Calculated properties

r2SCAN+rVV10 shifted to the HSE06 gap run on C22H4F8O2 (P-1) finished: refractive index in the long-wavelength limit = 2.03, ion-clamped dielectric constant = 4.11, real refractive index (589 nm) = 2.25, long-wavelength birefringence = 0.928, 589 nm birefringence = 1.292, optical absorption edge at 1 μm⁻¹ (direct transitions only) = 2.73 eV